DFT results

| Compound | Symmetry | System | Theory | Computed maximum gap around the Fermi energy [eV] | Computed electronic gap between occupied and empty levels [eV] | net spin magnetic moment per cell [μB] | Largest on-site spin moment [μB] | experiment |
|---|---|---|---|---|---|---|---|---|
| MgZnO2 | P4/mmm | N substituting for O (next to 4 Mg and 2 Zn), 1 in 16 | HSE06 hybrid DFT | 1.880 | 1.028 | 1 | 0.432 | Mg0.5Zn0.5O (alloy): band gap = 4.5 eV (film) |